Simulation summary

| compound | space group | system | theory | remark | result |
|---|---|---|---|---|---|
| a-Ga<sub>2</sub>O<sub>3</sub> | - | O atom (bonded to 3 Ga; 2.31 Å from the defect) at an O vacancy holding one H (charge +1; as H on metal; the missing O was bonded to 3 Ga; nearest metals Ga at 1.9 Å, Ga at 2.2 Å, Ga at 2.6 Å, Ga at 2.7 Å and Ga at 2.9 Å) | LAK on r2SCAN geometries | such values missed their lab check; a learned potential made the glass | NQCC C_Q for ¹⁷O 4.81 MHz |
| 4H-SiC | P63mc | Cl on C's site next to vanadium (V, which isn't a vacancy) on Si's site, 4H polytype, charge +2, spin 1, on the quasi-cubic site of C and the quasi-cubic site of Si, about C3v symmetry, nucleus: V with 4 C at 1.98 to 2.41 Å and 1 Cl at 2.35 Å, part of the defect and with the most spin | HSE | not checked against measurements | C<sub>Q</sub>(⁵¹V) -4.13 MHz; electric field gradient asymmetry parameter 0.00 |
| α-quartz GeO2 | P3121 | interstitial H, net spin 0 μB at charge +1 and 1 μB at charge 0 | HISS | one charge is never the lowest (negative U); the carrier changes its orbital on the way; from an extrapolated curve; such barriers missed their lab check, and real ones can be far lower | classical electron-capture energy barrier from the crossing of the configuration-coordinate curves, initial charge +1 0.34 eV; non-radiative electron-capture barrier by Marcus theory, starting from charge state +1 0.31 eV; Marcus-theory energy barrier to hole capture, initial charge 0 1.11 eV |
| InP (indium phosphide) | F-43m, No. 216 | ordered Mn-for-In substitution (1 per 8 In sites), neutral In7MnP8 cell of symmetry F-43m, in tension along [111], other stresses relaxed | r²SCAN | - | energy relative to the unstrained structure at 15% tensile strain 153.3 meV atom⁻¹; energy relative to the unstrained structure at 17.5% tensile strain 200.7 meV atom⁻¹; energy relative to the unstrained structure at 20% tensile strain 248.7 meV atom⁻¹; energy relative to the unstrained structure at 22.5% tensile strain 293.3 meV atom⁻¹ |
| the gas-phase oxidative addition Ru(tmm)(CO)2 + PH3 → RuH(PH2)(tmm)(CO)2 | - | tmm: trimethylenemethane | PBE0-D3(BJ)//ωB97X-D3(BJ) | the same calculation in ωB97M-V missed its lab check on transition metals' reaction enthalpies; a species has a lower, rearranged form; a species is a high-lying triplet, not what would really form | enthalpy of reaction at 298 K 71.3 kJ/mol |
| ZrSSe (S-Zr-Se from the bottom) on PtSe<sub>2</sub> bilayer in AbC BcA stacking | - | sites lettered from the bottom, anions in capitals, strained to a common lattice | optB86b-vdW | not checked against measurements; sensitive to the choice of valence shells | relative energy with respect to AbC AbC stacking 24.81 meV per unit cell; vertical separation between the closest atomic planes of neighboring layers 3.032 Å |
| hydroxylated monoclinic HfO2(-111), with 2.3 terminal OH and 2.3 bridging OH per nm² | - | C atom (bonded to 3 H and C; one of 2 alike) of intact adsorbed HNEt2, coverage 0.76 per nm² | HSE06 ΔSCF on r2SCAN+rVV10 geometries | its lab check passed, but had no case like this | C 1s BE (vs. E<sub>vac</sub> of the adsorbate-free surface, one-point calibration to experiment) 289.70 eV |
| the fourth transition state in the aqueous cleavage of the Si-Si bond of SiF2-Si on an edge of a ten-atom cage cut from silicon and capped with H, as on a (100) face (a cluster model of silicon) by water (helped by NH3) | - | 3 further explicit waters, etchant at 1 mol/L, associative path; at this point: H transfer | B3LYP-D4/C-PCM | - | interatomic distance r(Si-Si) for the bond to the departing group 4.132 Å; imaginary frequency magnitude 663 cm⁻¹ |
| Rh(hfac)(CO)2 adsorbed on Rh(111) precovered with 10.2 Si per nm² | - | 1.57 nm² cell, hfac: hexafluoroacetylacetonate | rev-vdW-DF2 | the surface itself rearranges | longest intra-adsorbate C-C bond length 1.54 Å; longest C-F bond length in the adsorbate 1.36 Å |
| Si<sub>3</sub>H<sub>8</sub>* dissociation to SiH<sub>3</sub>SiH<sub>2</sub>SiH<sub>2</sub>* and H* on the Ni/Si-terminated NiSi(111) surface at a preadsorbed Cl coverage of 6.9 nm⁻² | - | 1.16 nm² cell | optB88-vdW//rev-vdW-DF2 | the same calculation in rev-vdW-DF2 missed its lab check on clean surfaces' barriers; an adsorbed state may be short-lived | reaction barrier measured from the adsorbed reactant 0.43 eV |
| a-InGaZnO (In:Ga:Zn = 1:4:1) | - | O atom (neighbours Ga at 1.80 Å (which has 4 O), Ga at 1.81 Å (4 O), Ga at 2.00 Å (4 O); 2.34 Å from the defect) at interstitial H (charge -1; as H on metal; nearest metals Ga at 1.6 Å, Zn at 1.8 Å, Ga at 2.8 Å, Ga at 2.9 Å and Ga at 3.0 Å) | HSE06 ΔSCF on r2SCAN geometries | not checked against measurements; a learned potential made the glass; usually not the lowest form at this charge; without the cell's charged background, about 0.2 eV higher per unit of positive charge | XPS chemical shift ΔE<sub>b</sub> of the O 1s level relative to its mean in the defect-free film -0.14 eV |
| ordered Hf<sub>0.5</sub>Zr<sub>0.5</sub>O<sub>2</sub> | Pc, No. 7 | complex formed by Al replacing Zr and Ta replacing Hf, polar orthorhombic phase, Hf and Zr in alternate (001) planes, charge 0 | r²SCAN | such values missed their lab check | initial-state O 1s core-level binding energy shift relative to the pristine crystal for an atom 4.0 Å from the defect center 0.22 eV |
| hydroxylated bixbyite Y<sub>2</sub>O<sub>3</sub>(111), OH_br density = 3.1 nm⁻² (br = bridging) | - | reaction O-Y(MeCp)2* + H2O → O-Y(MeCp)(OH)* + MeCpH (co-reactant's ligand exchange; following O-H* + Y(MeCp)3 → O-Y(MeCp)2* + MeCpH; the grafted Y is bonded to one O and one OH of the surface), 1.94 nm² cell | ωB97M-V//r2SCAN+rVV10 | not checked against measurements | binding energy before reaction (negative if bound) -1.03 eV; ΔE<sub>rxn</sub> from the separated reactants to the separated products 0.45 eV; energy of the separated products relative to the separated reactants, at the best site found -0.52 eV; reaction energy excluding product desorption (separated reactants to adsorbed products) -0.22 eV; desorption energy E<sub>des</sub> (gaseous product) 0.67 eV |
| rhombohedral perovskite lanthanum aluminate | - | interstitial Si atom | HSE | r2SCAN misplaces the host's 4f levels; a lower state may be missing; the host's gap may be too narrow; this method missed its lab check | ε(4+/2+) − E<sub>v</sub> 3.44 eV; E<sub>c</sub> − ε(4+/2+) 2.04 eV |
| wurtzite gallium nitride | - | complex formed by Be replacing Ga and Zn replacing Ga, charge -1, spin 1/2, about C1 symmetry, nucleus: Ga with 4 N at 1.94 to 1.95 Å, 1.95 Å from the atom with the most spin | PBEsol on HSE06 geometries | - | C<sub>Q</sub>(⁶⁹Ga) 6.86 MHz; Voronoi atomic spin population ρ -0.001 electrons |
| MoC (molybdenum monocarbide) | P-6m2, No. 187 | Si diffusing by the vacancy mechanism, on C's site, paired with a vacancy of C | r²SCAN | not checked against measurements; activation energies built on it missed their lab check | barrier to migration parallel to the (001) plane 2.58 eV; upper-bound activation energy for migration in three dimensions 5.05 eV; E<sub>saddle</sub>,max (solute hops) − E<sub>min</sub> (solute–vacancy pair) 1.75 eV |
| low-density a-InGaZnO<sub>4</sub> (ρ = 5.53 g/cm³) | - | O vacancy with one H 2.6 Å away (charge 0; as H on metal; the missing O was bonded to 4 In; the metals nearest to the vacant site are In at 2.1 Å, In at 2.2 Å, In at 2.6 Å, In at 2.7 Å and Ga at 3.6 Å) | r²SCAN | not checked against measurements; a learned potential made the glass; this form is never the stable one in HSE06 | standard deviation of the full EPR spectrum due to In, Ga and H hyperfine splittings 287.7 mT; standard deviation of the complete electron paramagnetic resonance line shape from hyperfine coupling to all indium, gallium and hydrogen nuclei but the single largest contributor 65.8 mT; normalized participation ratio of the spin density (~170-atom cell) 0.044 |
| adsorbate-free rutile-type TiO<sub>2</sub>(110) | - | ordered monolayer of the carboxylic acid C7H6O2 (R-COOH → RCOO* + H*, R = phenyl, H* on a surface anion), 5.23 molecules per nm², 2 per cell | rev-vdW-DF2 | not checked against measurements; sensitive to the slab's thickness; not every molecule is bonded to the surface; protons moved, so the layer isn't quite the equation's product | monolayer formation energy per molecule from the uncoated substrate and the vapor (negative values favorable) -1.64 eV; SAM formation energy per area vs the unfunctionalized surface and gas-phase precursor (favorable when negative) -8.6 eV/nm² |
| bare ZrN(100) surface | - | ordered monolayer of the phosphonic acid C8H19O3P (R-PO(OH)2 → RPO3H* + ½ H2, R = octyl), 4.77 molecules per nm², 1 per cell | optB88-vdW on rev-vdW-DF2 geometries | this kind of calculation missed its lab check; such changes were mostly too negative; noisy by about 0.05 eV | ΔWF upon coating 0.23 eV |
| W(110) with half a monolayer of O adsorbed at three-fold hollows in a (2×1) pattern | - | surface W atom (bonded to O and 10 W, and to Cl of the adsorbate; 1.1 Å below the adsorbate-free surface's top heavy atom; one of 2 alike) beside the adsorbed product of the step MoO2Cl2 → MoO2Cl* + Cl*, coverage 0.88 per nm² | r2SCAN+rVV10 | the product may have lower forms | bond length d(W-O) 2.15 Å; shortest W–W bond 2.62 Å; maximum W–W bond length 3.30 Å; length of the W-Cl bond to the adsorbed species 2.63 Å |
| HfN (hafnium nitride) | Fm-3m, No. 225 | interstitial Br atom, Br takes a site of N and pushes that atom out, under 1 bar of Br2, if no compound forms | r2SCAN+rVV10 on rescaled r2SCAN geometries | not checked against measurements; the small cell strains the interstitial, raising its energy | log10 of the bromine solubility (atoms per host atom) at 100 °C -139.9; log10 of the bromine solubility (atoms per host atom) at 400 °C -79.6; log10 of the bromine solubility (atoms per host atom) at 800 °C -51.6 |
| dissociation of adsorbed Cu(hfac)(cod) into adsorbed Cu(cyclo[CH<sub>2</sub>CH<sub>2</sub>CHCHCH<sub>2</sub>CHCHCH])(hfac) and adsorbed H on Al-terminated θ-CuAl<sub>2</sub>(001) carrying 3.8 preadsorbed CH<sub>3</sub> per nm² | - | 1.83 nm² cell, cod: 1,5-cyclooctadiene, hfac: hexafluoroacetylacetonate | optB88-vdW//rev-vdW-DF2 | the same calculation in rev-vdW-DF2 missed its lab check on clean surfaces' barriers; the surface itself rearranges; the search may have missed a lower arrangement of the layer; the clean surface's value is doubtful | transition-state energy relative to that on the clean surface, both referenced to the gas phase 0.17 eV |
| InGaZnO<sub>4</sub> (space group R3m) doped with 1.4×10²¹ cm⁻³ P on 11.1% of the Ga sites | - | crystal with Ga and Zn in separate layers, periodic array of neutral dopants, at the undoped r2SCAN lattice, site symmetry m, no spin-orbit coupling | r²SCAN | the same calculation in HSE06 missed its lab check; another form is close in energy, and other methods may prefer it | calculated band gap change of the undoped host at the same electron concentration in a jellium background -0.001 eV; upward shift of the absorption onset energy (pristine host, same electron density, uniform neutralising background) 1.893 eV; optical mass of the pristine host at the same free-electron density with compensating jellium 0.633 m₀; bare plasma energy of the jellium-doped host at the same electron density 2.44 eV |
| bond scission in Co(CH<sub>2</sub>CHCH<sub>2</sub>)(CO)<sub>3</sub>* to give Co(CH<sub>2</sub>CHCH<sub>2</sub>)(CO)<sub>2</sub>* and CO* on Si-terminated CoSi<sub>2</sub>(111) with a pre-existing H adlayer of 8.1 atoms per nm² | - | 1.49 nm² cell | RPBE//rev-vdW-DF2 | the layer has a lower arrangement that the search missed; it binds differently on the clean surface | transition-state energy relative to that on the clean surface, both referenced to the gas phase -0.53 eV |
| otherwise hydrogen-saturated 2×1 silicon (001) surface | - | band of the rock of SiH3 bonded to Si (2 modes per cell) at the reacting site after the step SiH3CH3(g) → SiH3* + CH3* (at the two atoms of one dimer (bare Si and bare Si)), 2.4 nm² cell | GGA-PBEsol | the product may have lower forms | intensity-weighted centroid of the harmonic frequencies 487 cm⁻¹ |
| reaction MoH2Cp2* + O* → MoH2(cyclo[CCHCHCHCH])(Cp)* + OH* on Mo(321) precovered with 10.8 O per nm² | - | 1.67 nm² cell | rev-vdW-DF2 | the barrier may be far too high, as the path may not begin at the reactant's lowest pose | transition-state C–H bond length for the bond being broken 1.54 Å; d(H–O) at the transition state for the incipient bond 1.25 Å; rigid-slab imaginary frequency at the first-order saddle point, given as a positive number 1519 cm⁻¹; q<sub>Bader</sub>(ads) at the TS -1.86 e; zero-point vibrational energy correction to the forward reaction barrier -0.11 eV |
| Ta2N | P-3m1 | free-standing 0.44 nm diameter [10-10] nanowire, 6 atoms per repeat, as Ta4N2 | PBEsol on rescaled r2SCAN geometries | not checked against measurements | E − E<sub>bulk</sub> per atom at 0 K 2.478 eV per atom; energy relative to bulk, normalised to the nominal surface area (T = 0 K) 3.28 J/m² |
| polar orthorhombic (Pca21) ZrO2 with Y on 12.5% of the cation sites and W on 6.25% of the cation sites | - | stress-free, one quasi-random Zr26Y4W2O64 cell, lowest unconstrained path found for polarization reversal in 32 formula units | r2SCAN+rVV10 | not checked against measurements; the path passes a structure below both polar states | polarisation switching barrier 12.7 meV per formula unit |
| tetragonal strontium titanate | I4/mcm, No. 140 | Pt replacing Ti, charge -1, spin 1/2, about C1 symmetry, nucleus: Ti with 6 O at 1.79 to 2.03 Å, 3.93 Å from the atom with the most spin | PBEsol on HSE06 geometries | hardly checked against measurements for such a metal; some of the distortion may be the host's own | isotropic part of the ⁴⁷Ti hyperfine tensor -8.26 MHz; axial component of the ⁴⁷Ti hyperfine tensor, (A∥ − a<sub>iso</sub>)/2 -2.12 MHz |
| hydrogenated amorphous silicon carbide (SiC:H) with 42% H (modelled as Si40C44H60) | - | reaction Si-CH3 + CH3OH → Si-OCH3 + CH4 of one molecule with one Si-CH3 bond, at one 1.89 Å bond picked for a low product, with the attacked Si bonded to 4 C, and the leaving C to 3 H and 1 Si at angles of 104°, 109° and 122° to the bond, in the product | r2SCAN+rVV10 | the glass is a bond-switching model | net Bader charge of the silicon atom under attack 2.92 e; QTAIM charge of the molecule's O atom -1.40 e |
| W_Ga-H complex near the a-HfO<sub>2</sub>/a-InGaZnO<sub>4</sub> interface | - | 1.4 Å into the amorphous InGaZnO4 from interface 1 | TASK | one site in one model; a metastable level in HSE06; the glass itself may hold the carrier; includes a wider rearrangement of the stack; not checked against measurements | +3/+2 CTL referenced to the VBM of amorphous InGaZnO<sub>4</sub> 1.98 eV |
| Si-C bond rupture in the Si(OH)<sub>3</sub>-C<sub>2</sub>H<sub>5</sub> model cluster by acid hydrolysis with H<sub>3</sub>O⁺(aq), representing a pristine or plasma-processed low-k film | - | 3 further explicit waters, etchant at 1 mol/L, dissociative path | ωB97M-V/SMD//B3LYP-D4 | this method missed its lab check; probably too high, as the hydronium must stay beside the bond | reactant complex (RC) electronic energy relative to infinitely separated reactants -41.0 kJ/mol; electronic energy of the first transition state relative to the separated reactants (Si-C breaks and H transfer) 111.8 kJ/mol; electronic energy of the intermediate relative to the separated reactants (with the bond broken and nothing in its place) 76.9 kJ/mol; electronic energy ΔE of the product complex referenced to the free reactants -120.2 kJ/mol |